Computed values

formula; space group; case; theory; remark; result
LuNi2B2C; I4/mmm; +1% biaxial strain in the (110) plane, other dimensions held; DFT-PBE; -; "near-Fermi-level density of states (DOS, window half-width ≈ 0.2 eV) 0.506 states/eV per atom; ΔE vs. the undeformed cell 2.922 meV per atom; mean in-plane stress (negative in compression) 4.395 GPa"
orthorhombic Zn4SSe2Te; Pmm2; -; DFT-PBEsol; -; "harmonic average of the effective mass of holes over crystal directions 0.236 m₀; G_VRH 28.44 GPa; VRH Young's modulus 74.37 GPa"
orthorhombic Zr2MoN3; Immm; -; DFT-r2SCAN; doubtful: it includes the strain energy of another functional's geometry; enthalpy of formation -1.38 eV/atom
MgZn5S6; P3m1; -; DFT-PBEsol; -; volume per atom 19.7 Å3/atom
LiGaAsCl; I212121; -1% biaxial strain in the (010) plane; r2SCAN+D3(BJ); -; calculated direct band gap 1.478 eV
Cr4MoCAs4; P3m1; on the lattice of W4MoCAs4; DFT-PBE; -; magnetic moment 0.29 μ_B/atom
AgNO3; R-3c; -; HSE06@PBE; -; calculated bandgap 3.18 eV
tetragonal Sr2HfRuO6; P4/mcc; -; SevenNet-0 (machine-learned potential); -; volume per atom 13.3 Å3/atom